DFT results

Formula; Symmetry; Functional; Result
Tl2YNpO8; Cmmm; r2SCAN meta-GGA; "n(Np 6d) per atom summed over filled states 1.7; occupied Np 6d band centre relative to the VBM -3.75 eV; n(Np 5f) per atom summed over filled states 3.5; occupied Np 5f band centre relative to the VBM -2.51 eV; n(O 2p) per atom summed over filled states 4.7; occupied O 2p band centre relative to the VBM -2.36 eV"
C10H11BrClNO3; P21; r2SCAN+rVV10; "n(C 2p) per atom summed over filled states 2.7; occupied C 2p band centre relative to the VBM -4.98 eV; n(H 1s) per atom summed over filled states 0.7; occupied H 1s band centre relative to the VBM -5.39 eV; n(O 2p) per atom summed over filled states 4.7; occupied O 2p band centre relative to the VBM -3.54 eV"
Ba₄RuRe₂O₁₂; R-3m; r2SCAN meta-GGA; "n(O 2p) per atom summed over filled states 4.9; occupied O 2p band centre relative to the VBM -4.30 eV"
Pb₂CdPuO₆; C2/m; r2SCAN+U; "n(Pb 6s) per atom summed over filled states 1.8; occupied Pb 6s band centre relative to the VBM -5.38 eV; n(Pb 6p) per atom summed over filled states 0.9; occupied Pb 6p band centre relative to the VBM -2.64 eV; n(Cd 4d) per atom summed over filled states 9.9; occupied Cd 4d band centre relative to the VBM -6.76 eV"
Rb3TlCe2Se6; C2/m; r2SCAN+rVV10; "n(Ce 4f) per atom summed over filled states 1.0; occupied Ce 4f band centre relative to the VBM -1.03 eV; n(Se 4p) per atom summed over filled states 4.7; occupied Se 4p band centre relative to the VBM -1.66 eV"
SmPtSn; Pnma; r2SCAN meta-GGA; "n(Sn 5p) per atom summed over filled states 2.9; EF-referenced center of mass of the occupied Sn 5p partial DOS -2.95 eV"
LaFe₉Ge₄; I4/mcm; r2SCAN meta-GGA; "n(Ge 4s) per atom summed over filled states 1.5; EF-referenced center of mass of the occupied Ge 4s partial DOS -9.36 eV; n(Ge 4p) per atom summed over filled states 3.3; EF-referenced center of mass of the occupied Ge 4p partial DOS -3.77 eV"
PuB6; Pm-3m; r2SCAN meta-GGA; "n(Pu 6d) per atom summed over filled states 1.6; EF-referenced center of mass of the occupied Pu 6d partial DOS -5.56 eV; n(Pu 5f) per atom summed over filled states 5.6; EF-referenced center of mass of the occupied Pu 5f partial DOS -0.84 eV; n(B 2p) per atom summed over filled states 2.4; EF-referenced center of mass of the occupied B 2p partial DOS -5.66 eV"
rocksalt GaTe; Fm-3m; r2SCAN meta-GGA; "n(Ga 4s) per atom summed over filled states 1.5; EF-referenced center of mass of the occupied Ga 4s partial DOS -5.51 eV; n(Ga 4p) per atom summed over filled states 1.7; n(Te 5s) per atom summed over filled states 1.7; EF-referenced center of mass of the occupied Te 5s partial DOS -11.60 eV; n(Te 5p) per atom summed over filled states 4.1"
Ta2Fe3Pt4; C2/m; r2SCAN meta-GGA; "n(Ta 5d) per atom summed over filled states 4.0; EF-referenced center of mass of the occupied Ta 5d partial DOS -3.27 eV; n(Fe 3d) per atom summed over filled states 6.6; EF-referenced center of mass of the occupied Fe 3d partial DOS -3.02 eV; n(Pt 5d) per atom summed over filled states 8.9; EF-referenced center of mass of the occupied Pt 5d partial DOS -4.30 eV"
Na₄Ce₃PuS₈; R-3m; r2SCAN meta-GGA; "n(Ce 5d) per atom summed over filled states 1.7; n(Ce 4f) per atom summed over filled states 1.2; occupied Ce 4f band centre relative to the VBM -0.31 eV; n(Pu 6d) per atom summed over filled states 2.0; n(Pu 5f) per atom summed over filled states 5.3; occupied Pu 5f band centre relative to the VBM -1.22 eV"
SrAuGa2Ge; Imm2; r2SCAN meta-GGA; "n(Ge 4s) per atom summed over filled states 1.5; EF-referenced center of mass of the occupied Ge 4s partial DOS -8.23 eV; n(Ge 4p) per atom summed over filled states 2.9; EF-referenced center of mass of the occupied Ge 4p partial DOS -3.24 eV"